According to a collision-limit estimate on PBE0-D3(BJ), the gas-phase reaction Y(acac)3 → Y(acac)2 + acac (acac: acetylacetonato) (remark: not checked against measurements; the functionals disagree widely) has a common logarithm of an upper bound on the high-pressure-limit rate constant in s⁻¹ at 200 °C of -32.5, a common logarithm of an upper bound on the high-pressure-limit rate constant in s⁻¹ at 300 °C of -23.2 and a common logarithm of an upper bound on the high-pressure-limit rate constant in s⁻¹ at 400 °C of -16.7.
According to a collision-limit estimate on ωB97M(2)//PBE0-D3(BJ), the gas-phase reaction Mg(NH2)2 → Mg(NH2) + NH2 (remark: not checked against measurements) has a common logarithm of an upper bound on the high-pressure-limit rate constant in s⁻¹ at 200 °C of -20.3, a common logarithm of an upper bound on the high-pressure-limit rate constant in s⁻¹ at 300 °C of -13.7 and a common logarithm of an upper bound on the high-pressure-limit rate constant in s⁻¹ at 400 °C of -9.1.
At the a collision-limit estimate on CCSD(T)//PBE0-D3(BJ) level, the gas-phase reaction Fe(CO)4(PF3) → Fe(CO)3(PF3) + CO (remark: not checked against measurements) shows a common logarithm of an upper bound on the high-pressure-limit rate constant in s⁻¹ at 200 °C of -0.9, a common logarithm of an upper bound on the high-pressure-limit rate constant in s⁻¹ at 300 °C of 2.6 and a common logarithm of an upper bound on the high-pressure-limit rate constant in s⁻¹ at 400 °C of 5.0.
At the a collision-limit estimate on CCSD(T)//PBE0-D3(BJ) level, the gas-phase reaction NiCl2 → NiCl + Cl (remark: not checked against measurements; the program warned about an electronic state; a large T1 diagnostic) shows a common logarithm of an upper bound on the high-pressure-limit rate constant in s⁻¹ at 200 °C of -24.4, a common logarithm of an upper bound on the high-pressure-limit rate constant in s⁻¹ at 300 °C of -17.3 and a common logarithm of an upper bound on the high-pressure-limit rate constant in s⁻¹ at 400 °C of -12.3.
At the a collision-limit estimate on ωB97M(2)//PBE0-D3(BJ) level, the gas-phase reaction MnI(CO)5 → Mn(CO)5 + I (remark: not checked against measurements) shows a common logarithm of an upper bound on the high-pressure-limit rate constant in s⁻¹ at 200 °C of -7.9, a common logarithm of an upper bound on the high-pressure-limit rate constant in s⁻¹ at 300 °C of -3.5 and a common logarithm of an upper bound on the high-pressure-limit rate constant in s⁻¹ at 400 °C of -0.5.
At the a collision-limit estimate on ωB97M(2)//PBE0-D3(BJ) level, the gas-phase reaction SiFCl3 → SiCl3 + F (remark: not checked against measurements) shows a common logarithm of an upper bound on the high-pressure-limit rate constant in s⁻¹ at 200 °C of -53.2, a common logarithm of an upper bound on the high-pressure-limit rate constant in s⁻¹ at 300 °C of -40.8 and a common logarithm of an upper bound on the high-pressure-limit rate constant in s⁻¹ at 400 °C of -32.2.
At the a collision-limit estimate on CCSD(T)//PBE0-D3(BJ) level, the gas-phase reaction AsMe2(vinyl) → AsMe2 + vinyl (remark: not checked against measurements) shows a common logarithm of an upper bound on the high-pressure-limit rate constant in s⁻¹ at 200 °C of -14.8, a common logarithm of an upper bound on the high-pressure-limit rate constant in s⁻¹ at 300 °C of -8.9 and a common logarithm of an upper bound on the high-pressure-limit rate constant in s⁻¹ at 400 °C of -4.7.
At the a collision-limit estimate on r2SCAN-D4//PBE0-D3(BJ) level, the gas-phase reaction [BH2(NEtMe)]2 → 2 BH2(NEtMe) (remark: not checked against measurements) shows a common logarithm of an upper bound on the high-pressure-limit rate constant in s⁻¹ at 200 °C of 12.6.
At the a collision-limit estimate on ωB97M(2)//PBE0-D3(BJ) level, the gas-phase reaction GeF3Cl → GeF3 + Cl (remark: not checked against measurements) shows a common logarithm of an upper bound on the high-pressure-limit rate constant in s⁻¹ at 200 °C of -26.2, a common logarithm of an upper bound on the high-pressure-limit rate constant in s⁻¹ at 300 °C of -18.6 and a common logarithm of an upper bound on the high-pressure-limit rate constant in s⁻¹ at 400 °C of -13.4.
According to a collision-limit estimate on PBE0-D3(BJ), the gas-phase reaction [AlH2(SMe)]2 → 2 AlH2(SMe) (remark: not checked against measurements) has a common logarithm of an upper bound on the high-pressure-limit rate constant in s⁻¹ at 200 °C of -2.0, a common logarithm of an upper bound on the high-pressure-limit rate constant in s⁻¹ at 300 °C of 1.7 and a common logarithm of an upper bound on the high-pressure-limit rate constant in s⁻¹ at 400 °C of 4.3.
According to a collision-limit estimate on ωB97M(2)//PBE0-D3(BJ), the gas-phase reaction WO2(OMe)2 → WO2(OMe) + OMe (remark: not checked against measurements) has a common logarithm of an upper bound on the high-pressure-limit rate constant in s⁻¹ at 200 °C of -29.8, a common logarithm of an upper bound on the high-pressure-limit rate constant in s⁻¹ at 300 °C of -21.2 and a common logarithm of an upper bound on the high-pressure-limit rate constant in s⁻¹ at 400 °C of -15.2.
According to a collision-limit estimate on PBE0-D3(BJ), the gas-phase reaction ZrH3 → ZrH2 + H (remark: not checked against measurements; a ground state's spin is unsure) has a common logarithm of an upper bound on the high-pressure-limit rate constant in s⁻¹ at 200 °C of -15.8, a common logarithm of an upper bound on the high-pressure-limit rate constant in s⁻¹ at 300 °C of -10.2 and a common logarithm of an upper bound on the high-pressure-limit rate constant in s⁻¹ at 400 °C of -6.3.
According to a collision-limit estimate on r2SCAN-D4//PBE0-D3(BJ), the gas-phase reaction BiH2(OSiMe3) → BiH2 + OSiMe3 (remark: not checked against measurements) has a common logarithm of an upper bound on the high-pressure-limit rate constant in s⁻¹ at 200 °C of -12.4, a common logarithm of an upper bound on the high-pressure-limit rate constant in s⁻¹ at 300 °C of -7.0 and a common logarithm of an upper bound on the high-pressure-limit rate constant in s⁻¹ at 400 °C of -3.2.
At the a collision-limit estimate on PBE0-D3(BJ) level, the gas-phase reaction AlMe2Et → AlMe2 + Et (remark: not checked against measurements) shows a common logarithm of an upper bound on the high-pressure-limit rate constant in s⁻¹ at 200 °C of -15.0, a common logarithm of an upper bound on the high-pressure-limit rate constant in s⁻¹ at 300 °C of -9.2 and a common logarithm of an upper bound on the high-pressure-limit rate constant in s⁻¹ at 400 °C of -5.1.
At the a collision-limit estimate on r2SCAN-D4//PBE0-D3(BJ) level, the gas-phase reaction VH4 → VH3 + H (remark: not checked against measurements) shows a common logarithm of an upper bound on the high-pressure-limit rate constant in s⁻¹ at 200 °C of -3.3, a common logarithm of an upper bound on the high-pressure-limit rate constant in s⁻¹ at 300 °C of 0.1 and a common logarithm of an upper bound on the high-pressure-limit rate constant in s⁻¹ at 400 °C of 2.5.
According to a collision-limit estimate on PBE0-D3(BJ), the gas-phase reaction LaCl3(CO) → LaCl3 + CO (remark: not checked against measurements) has a common logarithm of an upper bound on the high-pressure-limit rate constant in s⁻¹ at 200 °C of 12.0 and a common logarithm of an upper bound on the high-pressure-limit rate constant in s⁻¹ at 300 °C of 12.9.
According to a collision-limit estimate on CCSD(T)//PBE0-D3(BJ), the gas-phase reaction Ni(CO)3(NH3) → Ni(CO)3 + NH3 (remark: not checked against measurements; the program warned about an electronic state) has a common logarithm of an upper bound on the high-pressure-limit rate constant in s⁻¹ at 200 °C of 9.0, a common logarithm of an upper bound on the high-pressure-limit rate constant in s⁻¹ at 300 °C of 10.4 and a common logarithm of an upper bound on the high-pressure-limit rate constant in s⁻¹ at 400 °C of 11.4.
At the a collision-limit estimate on PBE0-D3(BJ) level, the gas-phase reaction GeMe2F2 → GeMe2F + F (remark: not checked against measurements) shows a common logarithm of an upper bound on the high-pressure-limit rate constant in s⁻¹ at 200 °C of -42.1, a common logarithm of an upper bound on the high-pressure-limit rate constant in s⁻¹ at 300 °C of -31.6 and a common logarithm of an upper bound on the high-pressure-limit rate constant in s⁻¹ at 400 °C of -24.3.
At the a collision-limit estimate on CCSD(T)//PBE0-D3(BJ) level, the gas-phase reaction PMe2(SH) → PMe2 + SH (remark: not checked against measurements) shows a common logarithm of an upper bound on the high-pressure-limit rate constant in s⁻¹ at 200 °C of -13.8, a common logarithm of an upper bound on the high-pressure-limit rate constant in s⁻¹ at 300 °C of -8.3 and a common logarithm of an upper bound on the high-pressure-limit rate constant in s⁻¹ at 400 °C of -4.5.
At the a collision-limit estimate on PBE0-D3(BJ) level, the gas-phase reaction TeH → Te + H (remark: not checked against measurements; spin-orbit coupling is treated only roughly) shows a common logarithm of an upper bound on the high-pressure-limit rate constant in s⁻¹ at 200 °C of -14.8, a common logarithm of an upper bound on the high-pressure-limit rate constant in s⁻¹ at 300 °C of -9.6 and a common logarithm of an upper bound on the high-pressure-limit rate constant in s⁻¹ at 400 °C of -5.9.
At the a collision-limit estimate on CCSD(T)//PBE0-D3(BJ) level, the gas-phase reaction Te(SiMe3)Cl → TeCl + SiMe3 (remark: not checked against measurements; spin-orbit coupling is treated only roughly) shows a common logarithm of an upper bound on the high-pressure-limit rate constant in s⁻¹ at 200 °C of -12.7, a common logarithm of an upper bound on the high-pressure-limit rate constant in s⁻¹ at 300 °C of -7.4 and a common logarithm of an upper bound on the high-pressure-limit rate constant in s⁻¹ at 400 °C of -3.6.
At the a collision-limit estimate on PBE0-D3(BJ) level, the gas-phase reaction GeCl3(Me-amd) → GeCl2(Me-amd) + Cl (Me-amd: N,N'-dimethylacetamidinato) (remark: not checked against measurements) shows a common logarithm of an upper bound on the high-pressure-limit rate constant in s⁻¹ at 200 °C of -22.0, a common logarithm of an upper bound on the high-pressure-limit rate constant in s⁻¹ at 300 °C of -15.1 and a common logarithm of an upper bound on the high-pressure-limit rate constant in s⁻¹ at 400 °C of -10.2.
At the a collision-limit estimate on ωB97M(2)//PBE0-D3(BJ) level, the gas-phase reaction Zr(CH2SiMe3)Cl3 → ZrCl3 + CH2SiMe3 (remark: not checked against measurements) shows a common logarithm of an upper bound on the high-pressure-limit rate constant in s⁻¹ at 200 °C of -14.4, a common logarithm of an upper bound on the high-pressure-limit rate constant in s⁻¹ at 300 °C of -8.4 and a common logarithm of an upper bound on the high-pressure-limit rate constant in s⁻¹ at 400 °C of -4.2.
At the a collision-limit estimate on ωB97M-V//PBE0-D3(BJ) level, the gas-phase reaction Zr(OSiMe3)4 → Zr(OSiMe3)3 + OSiMe3 (remark: not checked against measurements) shows a common logarithm of an upper bound on the high-pressure-limit rate constant in s⁻¹ at 200 °C of -41.2, a common logarithm of an upper bound on the high-pressure-limit rate constant in s⁻¹ at 300 °C of -30.3 and a common logarithm of an upper bound on the high-pressure-limit rate constant in s⁻¹ at 400 °C of -22.6.
At the a collision-limit estimate on CCSD(T)//PBE0-D3(BJ) level, the gas-phase reaction SnMe3Et → SnMe2Et + Me (remark: not checked against measurements) shows a common logarithm of an upper bound on the high-pressure-limit rate constant in s⁻¹ at 200 °C of -14.1, a common logarithm of an upper bound on the high-pressure-limit rate constant in s⁻¹ at 300 °C of -8.4 and a common logarithm of an upper bound on the high-pressure-limit rate constant in s⁻¹ at 400 °C of -4.5.
According to a collision-limit estimate on ωB97M(2)//PBE0-D3(BJ), the gas-phase reaction SnH3(hmds) → SnH3 + hmds (hmds: bis(trimethylsilyl)amido) (remark: not checked against measurements) has a common logarithm of an upper bound on the high-pressure-limit rate constant in s⁻¹ at 200 °C of -18.4, a common logarithm of an upper bound on the high-pressure-limit rate constant in s⁻¹ at 300 °C of -11.8 and a common logarithm of an upper bound on the high-pressure-limit rate constant in s⁻¹ at 400 °C of -7.2.
At the a collision-limit estimate on ωB97M(2)//PBE0-D3(BJ) level, the gas-phase reaction InH2Me → InH2 + Me (remark: not checked against measurements) shows a common logarithm of an upper bound on the high-pressure-limit rate constant in s⁻¹ at 200 °C of -12.9, a common logarithm of an upper bound on the high-pressure-limit rate constant in s⁻¹ at 300 °C of -7.6 and a common logarithm of an upper bound on the high-pressure-limit rate constant in s⁻¹ at 400 °C of -3.9.
According to a collision-limit estimate on ωB97M(2)//PBE0-D3(BJ), the gas-phase reaction InH2(NEt2) → InH2 + NEt2 (remark: not checked against measurements) has a common logarithm of an upper bound on the high-pressure-limit rate constant in s⁻¹ at 200 °C of -11.5, a common logarithm of an upper bound on the high-pressure-limit rate constant in s⁻¹ at 300 °C of -6.3 and a common logarithm of an upper bound on the high-pressure-limit rate constant in s⁻¹ at 400 °C of -2.7.
At the a collision-limit estimate on r2SCAN-D4//PBE0-D3(BJ) level, the gas-phase reaction SnH3(OEt) → SnH2(OEt) + H (remark: not checked against measurements) shows a common logarithm of an upper bound on the high-pressure-limit rate constant in s⁻¹ at 200 °C of -15.6, a common logarithm of an upper bound on the high-pressure-limit rate constant in s⁻¹ at 300 °C of -9.9 and a common logarithm of an upper bound on the high-pressure-limit rate constant in s⁻¹ at 400 °C of -5.9.
According to a collision-limit estimate on ωB97M(2)//PBE0-D3(BJ), the gas-phase reaction IrCl(PF3)2 → Ir(PF3)2 + Cl (remark: not checked against measurements) has a common logarithm of an upper bound on the high-pressure-limit rate constant in s⁻¹ at 200 °C of -30.8, a common logarithm of an upper bound on the high-pressure-limit rate constant in s⁻¹ at 300 °C of -22.3 and a common logarithm of an upper bound on the high-pressure-limit rate constant in s⁻¹ at 400 °C of -16.3.
According to a collision-limit estimate on r2SCAN-D4//PBE0-D3(BJ), the gas-phase reaction As(tBu)Cl2 → AsCl2 + tBu (remark: not checked against measurements) has a common logarithm of an upper bound on the high-pressure-limit rate constant in s⁻¹ at 200 °C of -3.2, a common logarithm of an upper bound on the high-pressure-limit rate constant in s⁻¹ at 300 °C of 0.9 and a common logarithm of an upper bound on the high-pressure-limit rate constant in s⁻¹ at 400 °C of 3.7.
At the a collision-limit estimate on ωB97M(2)//PBE0-D3(BJ) level, the gas-phase reaction ScCp2(iPr) → ScCp2 + iPr (remark: not checked against measurements) shows a common logarithm of an upper bound on the high-pressure-limit rate constant in s⁻¹ at 200 °C of -5.5, a common logarithm of an upper bound on the high-pressure-limit rate constant in s⁻¹ at 300 °C of -1.0 and a common logarithm of an upper bound on the high-pressure-limit rate constant in s⁻¹ at 400 °C of 2.1.